Computed values

HSE06 gives In1 Li1 Te4 Zn2 (space group I-4, No. 82) a net magnetic moment μ of 0.0 μ_B/atom.

r2SCAN predicts that Y2CoSe (space group Cmcm) has a calculated VBM–CBM gap of 0.0 eV.

r2SCAN+U+rVV10 predicts that Cl8 Co12 Hg1 O41 Si16 (space group Cm, No. 8) has an E_exfol of 8.1 meV/Å².

r2SCAN gives Ba1 Hf1 K1 N1 O5 W1 (space group Imm2, No. 44) a calculated direct band gap of 2.07 eV.

r2SCAN predicts that Ge2 Mg5 Te2 (space group Cmce, No. 64) has a density of 4.34 g/cm^3, a decomposition energy (negative if stable) of 169 meV/atom, a cohesive energy (E_coh) of 2.79 eV/atom and a DOS at EF of 0.09 per eV per atom.

r2SCAN predicts that Hf4 N10 Ta4 Y1 (space group P2/m, No. 10) has a density of 12.18 g/cm^3, a cohesive energy (E_coh) of 7.31 eV/atom and a DOS at EF of 0.29 per eV per atom.

r2SCAN+rVV10 predicts that Cu1 Li1 Lu2 Se4 (space group R3m, No. 160) has a mean atomic volume of 22 Å³/atom.

r2SCAN gives Zr2Nb2Mn3Fe3Si2 (space group P-6m2) an enthalpy of formation of -0.3 eV/atom.

r2SCAN gives SiB3 (space group Imma) a weighted surface energy of the Wulff shape of 2.19 J/m², an area fraction of the dominant facet family in the Wulff shape of 25 %, a flatness of the equilibrium crystal habit of 1.02, an elongation of the equilibrium crystal shape of 1.1, a sphericity of the equilibrium crystal shape of 0.95 and a formation energy of a 5-nanometer particle of 0.133 eV/atom.

r2SCANh predicts that As31 Ga1 Ge8 Si8 Zn16 (space group P1, No. 1) has a density of 5.02 g/cm^3.

r2SCAN gives Cu1 N8 Zn3 Zr4 (space group Cm, No. 8) (remark: the magnetic order is undecided) a maximum on-site magnetic moment of 0.44 μB, a spontaneous magnetization of 0.00 T and an energy advantage of parallel spin alignment over the best alternative arrangement of -2 meV per magnetic atom.

the study of a defect (r2SCAN, along one configuration coordinate) predicts that Li on Ca's site in Na3Ca12Bi4Se3Br9 (space group Pm-3n) has a defect luminescence FWHM at 300 K of 0.37 eV and a HR factor of the defect of 16.4.

r2SCAN predicts that MgZn(NH2)2F2 (space group P21) has an optical dielectric constant calculated with r2SCAN of 2.15.

r2SCAN predicts that C2 Sc2 Ti1 (space group P-3m1, No. 164) (remark: the magnetic order is undecided) has a maximum on-site magnetic moment of 0.04 μB, a spontaneous magnetization of 0.06 T and a magnitude of the spin polarisation of the Fermi-level density of states of 28 %.

the study of a defect (r2SCAN+rVV10, against HSE06's band edges, with one trapped carrier's self-interaction removed) gives P on S's site in Zn8SeS7 (space group Pmn21) an E_f(defect) at EF = (EV + EC)/2 for the most favorable chemical potentials of 0.22 eV.

r2SCAN gives Cu4 Si4 Y3 (space group Pmmn, No. 59) an enthalpy of formation of -0.6 eV/atom.

G0W0 with spin-orbit coupling gives La2 O7 Si2 (space group C2/m, No. 12) a calculated VBM–CBM gap of 7.4 eV.

derived from HSE06, and from the study of a defect (r2SCAN+rVV10, against HSE06's band edges, with one trapped carrier's self-interaction removed) gives Sn at the Sb position (Sn_Sb) in ordered CsSbTe0.5S1.5 (space group P-1, No. 2) a distance from the dopant's acceptor transition level to the nearer of the VBM and CBM of 0.91 eV.

r2SCAN gives Ca1 Na2 Si1 (space group F-43m, No. 216) a density of 1.95 g/cm^3 and a cohesive energy (E_coh) of 2.37 eV/atom.

r2SCAN+D4 predicts that S6 Sc2 Ta1 (space group C2/m, No. 12) has an enthalpy of formation of -1.5 eV/atom.

r2SCAN gives Ba3 Pt1 S6 Zr1 (space group Cc, No. 9) a mean atomic volume of 27 Å³/atom.

r2SCAN+D4 gives Ge1 Si1 Te1 (space group Cmcm, No. 63) an enthalpy of formation of 0.0 eV/atom.

r2SCAN+rVV10 predicts that Cd1 Cs1 S3 Y1 (space group Cmcm, No. 63) has a mean atomic volume of 28 Å³/atom.

HSEsol gives Ba5 O9 Sr2 (space group I4/mmm, No. 139) an enthalpy of formation of -2.4 eV/atom.